Task: estimate the HISS result for O at an interstitial site in low-density amorphous InGaZnO4, ρ = 5.53 g cm⁻³ (where, in charge state 0, a peroxide bond joins an O with 2.29 and 2.29 Å bonds to In and an O with 2.12, 2.22 and 2.31 Å bonds to In) (remark: a learned potential made the glass; not checked against measurements, and a related check on crystals missed; a single hole may be bound too weakly; one site in one model).
Answer: Ec − ε(-/0) 1.50 eV, Ec − ε(2-/-) 1.86 eV, acceptor ionization energy (-/0) 1.80 eV and ε(2-/-) − Ev 1.43 eV